Crystal & Space group & Case & Method & Result \\
\hline
VMo$_{3}$N$_{4}$ & P$\bar{3}$m1, trigonal & - & vdW-DF-cx & D(E) averaged from about 0.4 eV below to about 0.4 eV above E$_{F}$ 0.446 states/eV per atom \\
Ca$_{3}$WO$_{6}$ (tricalcium tungstate) & P2$_{1}$/c, monoclinic & chlorine atom occupying an oxygen lattice site (site 3 of 3), dopant: Cl, 4.17% & r²SCAN+rVV10 & M$_{tot}$ per cell 1 μ_B; max. atomic spin moment m$_{s}$ 0.631 μ_B \\
Ge3Si5 & R3m & neutral O interstitial, 32-atom cell & DFT-PBE & maximum host-atom displacement Δr$_{max}$ 0.449 Å \\
CuGaTe$_{2}$ (copper gallium telluride) & R$\bar{3}$m, rhombohedral & (11$\bar{2}$0) face, 4.0 Å slab & PET-OMat-S (machine-learned potential) & γ$_{surf}$ 0.07 J/m^2 \\